Task: estimate the PBEsol+D3(BJ) result for MgHgZn2Se4 in No. 8 (remark: doubtful: it includes the strain energy of another functional's geometry).
Answer: formation energy -0.59 eV per atom

Q: What does PBEsol give for HfNbPt2Ge2 in No. 31?
A: The formation energy is -0.78 eV per atom.